When TiAl (P4/mmm) (L10 structure, in tension along [101], other stresses relaxed) is calculated with r²SCAN (remark: run without spin, though a magnetic state lies lower at the highest stress), the minimum eigenvalue of the acoustic tensor at 12.5% tensile strain is 11.7 GPa.
When RhSi (rhodium silicide) (P2₁3, #198) (B20 structure, uniaxial tension along [110]) is calculated with r²SCAN, the minimum eigenvalue of the acoustic tensor at 10% tensile strain is 24.2 GPa.
We ran r²SCAN on PtAl₂ (platinum dialuminide) (Fm3̄m, #225) (C1 (fluorite) structure, equal triaxial tension) and found that its smallest elastic wave modulus under an average linear strain of 8% is 25.9 GPa and its smallest elastic wave modulus under an average linear strain of 10% is 23.6 GPa.
When TiO2 (I41/amd) (anatase structure, in tension along [110], other stresses relaxed) is calculated with r²SCAN (remark: past the first instability in r2SCAN), the minimum eigenvalue of the acoustic tensor at 7.5% tensile strain is -245.0 GPa, the minimum eigenvalue of the acoustic tensor at 10% tensile strain is 49.9 GPa, the minimum eigenvalue of the acoustic tensor at 15% tensile strain is 34.1 GPa, the minimum eigenvalue of the acoustic tensor at 22.5% tensile strain is -10.5 GPa and the minimum eigenvalue of the acoustic tensor at 35% tensile strain is -102.5 GPa.
We ran r²SCAN on NaCl (Fm-3m) (in tension along [100], other stresses relaxed) (remark: past the first instability in r2SCAN) and found that its minimum eigenvalue of the acoustic tensor at 10.6% tensile strain is 6.9 GPa, its minimum eigenvalue of the acoustic tensor at 11.2% tensile strain is 6.5 GPa and its minimum eigenvalue of the acoustic tensor at 11.9% tensile strain is 5.8 GPa.
We ran r²SCAN on WC (tungsten carbide) (P6̄m2, #187) (WC-type crystal, 1D strain normal to (112̄0), transverse cell dimensions held constant) and found that its minimum eigenvalue of the acoustic tensor at 21% tensile strain is 61.6 GPa.
We ran r²SCAN on Mo₃Si (trimolybdenum silicide) (Pm3̄n, #223) (Cr₃Si-type, uniaxial tension along [100], other stress components relaxed) and found that its minimum eigenvalue of the acoustic tensor at 15% tensile strain is 47.8 GPa and its minimum eigenvalue of the acoustic tensor at 17.5% tensile strain is 34.9 GPa.
When TiSi₂ (titanium disilicide) (Cmcm, #63) (C49 phase (a < c < b setting), shear on the (001) plane in the [100] direction, remaining stress components relaxed to zero) is calculated with r²SCAN (remark: past the first instability in r2SCAN), the effective elastic constant of the slowest sound wave at shear strain γ = 17.5% is -128.3 GPa.